Compound	Symmetry	System	Functional	Remark	Result
intermediate species in the vapor-phase ligand exchange of Sc(CH₃)₂Cl with Al(CH₃)₃ producing Sc(CH₃)₃ and Al(CH₃)₂Cl	-	singlet state, after bond formation but before bond cleavage	PBE0-D3(BJ)//ωB97X-D3(BJ)	not checked against measurements	H(298 K) − ΣH(free reactants, 298 K) -143.7 kJ mol⁻¹
thermal ALD of TiSi2 on Si-terminated C49-TiSi2(021) (axes a < c < b) from Ti(N(CH3)2)2Cl2, then Si2Cl6, then H2	-	doses: 10 Pa for 2 s then 100 Pa for 10 s then 100 Pa for 10 s, with 5 s purges	a mean-field microkinetic model on r2SCAN+rVV10//rev-vdW-DF2 (worse than guessing on published processes)	this model missed its lab check; growth from the precursor alone may be false; the model has no sink for the precursor's carbon, so any that stays limits growth; self-limited growth, off the film's composition, with solid TiN favoured; the precursor alone deposits more if its residues can form a compound	net areal density of Si atoms added per cycle at 400 °C 0.35 atoms/nm²; net areal density of Ti atoms added per cycle at 400 °C 0.40 atoms/nm²
amorphous In-Ga oxide (In:Ga = 2:1)	-	In atom (neighbours O at 2.02, 2.03, 2.10 and 2.10 Å; nearest metal Ga at 3.14 Å; 2.27 Å from the defect) at an O vacancy (charge +2; the missing O was bonded to 3 In and 1 Ga; nearest metals In at 2.3 Å, Ga at 2.4 Å, In at 2.5 Å, In at 3.2 Å and Ga at 3.5 Å)	LAK on r2SCAN geometries	such values missed their lab check, which had only other elements; a learned potential made the glass	¹¹⁵In quadrupole coupling C_Q (eQV_zz/h) 321 MHz; EFG tensor asymmetry 0.45
gas-phase ligand exchange NiH(tmeda)Cl + AlH3 → NiH2(tmeda) + AlH2Cl	-	tmeda: tetramethylethylenediamine	PW6B95-D3(BJ)//ωB97X-D3(BJ)	not checked against measurements; a ground state's spin is unsure	Δ_rH(298 K) -14.1 kJ mol⁻¹
Ti₂N	P4₂/mnm	vacancy-assisted Fe migration, substituting for Ti, as a complex with a vacant Ti site	RPBE on r2SCAN geometries	not checked against measurements	vacancy–solute binding energy, positive for attraction 0.40 eV
the gas-phase ligand exchange Rh(C2H4)2(acac) + AlCl3 → Rh(C2H4)2Cl + Al(acac)Cl2	-	acac: acetylacetonate	PBE0-D3(BJ)//ωB97X-D3(BJ)	not checked against measurements	ΔH_TS (298 K, singlet, step 1 of 2, vs. separated reactants) -30.0 kJ mol⁻¹
C dangling bond (backed by three Si, a C adatom over a second-layer C) with B in place of the C near the interface of SiO2 on the polar faces of 4H-SiC	-	0.4 Å deep in amorphous SiO₂ measured from interface 1, SiO₂ on the (0001) Si face of 4H-SiC	TASK	one site in one model; shallow levels aren't counted	q (stable for all E_F in the 4H-SiC gap) 0.00 e
bare m-HfO₂(1̄11)	-	gain peak (mostly the symmetric C-H stretch of CH3 bonded to N; the lower in wavenumber of 2 such) in the infrared difference spectrum (after less before, reacting groups only, field normal to the surface, 20 cm-1 line width) of the step SiMe2(NMe2)2 → SiMe2(NMe2)* + NMe2*, cell area 1.3 nm²	r2SCAN+rVV10	such values missed their lab check in r2SCAN+rVV10; the product may have lower forms	harmonic frequency ω 2909 cm^-1
reaction MoH2Cp2* → MoH2(cyclo[CCHCHCHCH])(Cp)* + H* on Mo(321) precovered with 10.8 NH per nm²	-	surface cell area 1.67 nm²	harmonic transition-state theory on r2SCAN+rVV10//rev-vdW-DF2	the same calculation in rev-vdW-DF2 missed its lab check on clean surfaces' barriers; a pose with a barely broken bond is lower; an adsorbed state may be short-lived; may be too fast, as any rise to the separated fragments isn't counted	log10 k_f(200 °C) in s⁻¹ 7.6; log10 k_f(300 °C) in s⁻¹ 8.3; log10 k_f(400 °C) in s⁻¹ 8.8
surface reaction HCOOH_ads → COOH_ads + H_ads on Rh(111) with 3.0 × 10¹⁴ cm⁻² of preadsorbed PF₃	-	surface cell area 1.01 nm²	rev-vdW-DF2	this method missed its lab check on clean surfaces' barriers	E_a from the adsorbed reactant 0.42 eV; reverse reaction barrier with respect to separately adsorbed products 1.00 eV
lone zinc atom on a free-standing one-layer 1H-MoTe₂ membrane with one vacant Te column (two Te atoms missing)	-	-	r2SCAN+rVV10	not checked against measurements; the path didn't fully converge; may not be converged; assumes that the spin changes freely; leaving the opening costs more; at its deepest site the atom has taken the place of one Mo, which it pushed off	permeation barrier across the sheet, referenced to the lowest-energy site 0.75 eV
MoO₂Cl on Si-terminated Mo₃Si(110) with 11.8 O atoms per nm² preadsorbed	-	surface cell area 1.35 nm²	optB88-vdW//rev-vdW-DF2	the same calculation in rev-vdW-DF2 missed its lab check on clean surfaces; the surface itself rearranges; the layer rearranges into a higher form than its reference, and a lower one may exist; the layer has a lower arrangement that the search missed; the clean surface was searched harder than the layer	change in E_ads with respect to the pristine surface (positive = less strongly bound) 0.45 eV
bare Ru(0001)	-	C atom (bonded to 3 H and B, and to Ru of the surface; one of 3 alike) of intact adsorbed BMe3, coverage 0.99 per nm²	RPBE ΔSCF on r2SCAN+rVV10 geometries	not checked against measurements	core-level C 1s binding-energy shift (relative to C bonded to 3 H and B in gaseous BMe3, after adding the adsorbate-free surface's work function) -1.30 eV
zinc-blende ZnSe	F-43m	interstitial Pd	HSE06	a lower state may be missing; a further charge may be stable; this method missed its lab check	highest stable charge state 1 e; lower end of the stable charge-state range 0.00 e
β-phase Ga₂O₃(2̄01) with an amorphous Al₂O₃ overlayer	-	O atom (bonded to 3 Al at 1.80 to 1.88 Å; 2.5 Å from the defect's centre; 1.9 Å into the amorphous Al2O3 from the interface) at an O vacancy (charge 0; 1.0 Å into the amorphous Al2O3 from the interface) in a stack	r2SCAN ΔSCF on HSE06 geometries	atoms' shifts narrowly missed their lab check; one small model of the interface; the glass has partly ordered; includes this model's interface dipole	O 1s binding-energy shift (ΔE_B) with respect to the average line in the β-Ga₂O₃ without the defect 0.11 eV
alpha-Al₂O₃	-	F–C defect pair (F_O–C_Al), charge +3, spin 1/2, about C1 symmetry, nucleus: Al with 5 O at 1.81 to 2.00 Å, 2.0 Å from the atom with the most spin	HSE06	-	aluminum-27 nuclear quadrupole coupling eQV_zz/h 8.26 MHz; asymmetry parameter of the electric-field-gradient (EFG) tensor 0.55; atomic spin population (Voronoi partitioning) -0.006 electrons; PAW-sphere s spin population of the atom -0.001 electrons; PAW-sphere p spin population of the atom -0.003 electrons; d-orbital spin population in the atom's PAW sphere -0.001 electrons
(111)-oriented SrF₂ surface	-	reaction Sr* + 2 F* + TMEDA(g) → Sr vacancy + SrF2(TMEDA)(g) (TMEDA = tetramethylethylenediamine) at a top Sr atom (originally bonded to 7 F), 1.29 nm² surface cell	r2SCAN+rVV10	not checked against measurements	net reaction energy per atom removed 5.26 eV
regular Si atom (as a self-trapping site) near the interface of La-doped HfO2/SiO2 on Si(001)	-	site bound to 4 O in a-HfO₂, 0.6 Å away from interface 2, the first between SiO₂ and HfO₂	r2SCAN	one site in one model; shallow levels aren't counted	stable defect charge state q from VBM to CBM of Si 0.00 e
the reaction WO(C6H6)* → WO* + C6H6* on W(110)	-	-	harmonic transition-state theory on rev-vdW-DF2	this method missed its lab check on barriers	log10 of the reverse rate constant in s⁻¹ at 300 °C, per site at unit coverages 9.8
diamond cubic Si	Fd3̄m	Te–S defect pair (Te_Si–S_Si), total magnetic moment 1 μB for q = +1 and 0 μB for q = 0	HISS	depends on the cell's size; this method missed its lab check	transition level ε(+1/0) measured from the VBM 1.35 eV; transition level ε(+1/0) measured down from the CBM 0.07 eV
non-crystalline In–Ga–Zn oxide with [In]:[Ga]:[Zn] = 1:4:1	-	O atom (of a hydroxyl; neighbours Ga at 1.89 Å (which has 4 O), In at 2.35 Å (6 O), Zn at 2.38 Å (5 O); H at 0.970 Å; 0.97 Å from the defect) at interstitial H (charge +1; as a hydroxyl; nearest metals Ga at 2.4 Å, In at 2.7 Å, Ga at 3.0 Å, Zn at 3.1 Å and Ga at 3.4 Å)	r2SCAN with a full core hole	such values missed their lab check; a learned potential made the glass	defect-induced shift of the same atom's O K-edge onset 2.24 eV; ΔE_centroid (O K-edge XAS, relative to the same atom without the defect) 0.89 eV
GaAs	F4̄3m	vacant As site at the perfect dislocation of pure screw character, Burgers vector 1/2⟨110⟩, line along ⟨110⟩, core structure: glide set, reconstructed with a double period, one defect per 16.0 Å of line	r2SCAN	not checked against measurements	core-site defect level (+1/-1) above bulk E_v 0.28 eV; +1/-1 charge-state transition energy in the bulk crystal, away from the dislocation, referenced to the bulk valence band edge 0.57 eV; -1/-3 charge-state transition energy in the bulk crystal, away from the dislocation, referenced to the bulk valence band edge 0.81 eV
second transition state in the aqueous cleavage of the Si-Si bond of SiH(OH)2-SiH3 (a cluster model of silicon) by HF2⁻ with NH4⁺	-	3 further explicit waters, etchant at 1 mol/L, its parts already together, associative path; at this point: Si-Si breaks	ωB97M-V/SMD//B3LYP-D4	-	Si-Si Wiberg bond order (bond to the leaving group) 0.27; central Si atomic charge (IAO) 1.63 e; IAO charge on the leaving Si -0.23 e
Pd diffusion along the coincidence interface of Ir(111) with O-terminated α-quartz SiO2(0001)	-	matched at 13:4 surface cells, rotated by 13.9°, SiO2 strained by -0.4% and -0.4%	PBEsol	the same calculation in r2SCAN missed its lab check; an idealized interface	E_seg relative to the most stable bulk Ir site (negative = bound) -0.88 eV